First-principles data

r²SCAN+rVV10 gives SnTiHfS6 in P3m1 a volume of 21.6 Å³ per atom.